When In2Mg3Sc3 (Pm) is calculated with r2SCAN meta-GGA, the magnetic moment is 0.00 μB/atom.
When the (011) face of P4S13V2 (P-1) is calculated with r2SCAN+rVV10, the surface energy is 0.26 J/m2.
We ran HSE06 hybrid DFT on AlCuHg2Se4 (I-4) and found that its calculated least direct gap is 0.83 eV and its calculated band gap with spin-orbit coupling is 0.75 eV.
When CdCuSm (P-62m) is calculated with r2SCAN meta-GGA, the density is 8.41 g/cm³, the energy above competing phases is 1 meV/atom and the states at Fermi level is 0.73 per eV per atom.
When Br6Na2Pd (P2_1/c) is calculated with r2SCAN+rVV10, the volume is 26.2 Å³/atom.
When the (201) face of AuNb6Rh (Pm-3) is calculated with r2SCAN meta-GGA, the work function is 4.06 eV.
We ran HSE06 hybrid DFT on LaScTa2(PO4)4(SO4)2 (P1) and found that its calculated band gap is 4.93 eV.
We ran r2SCAN+rVV10 on geikielite (MgO3Ti) (R-3) (spin-paired calculation) and found that its formation energy is -3.29 eV/atom. Experiment gives MgO3Ti (R-3) a formation enthalpy of -1576.2 kJ/mol.
When Ti6VO12 (R-3) is calculated with r2SCAN meta-GGA, the shear modulus is 50 GPa and the Young's modulus is 139 GPa.
When CdTe is calculated with HSE06 hybrid DFT, the calculated band gap is 1.57 eV. Experimentally, it has a band gap of 1.49 eV (zincblende, 298 K, direct).
We ran r2SCAN+rVV10 on BiTe2Y3 (Immm) (remark: 100% if the elements aren't told apart) and found that its share of the equilibrium shape on its main form of face is 67 %.
We ran r2SCAN+rVV10 on As12BrCd8Sb4Sn8 (P2) (spin-paired calculation) and found that its formation energy is -0.08 eV/atom.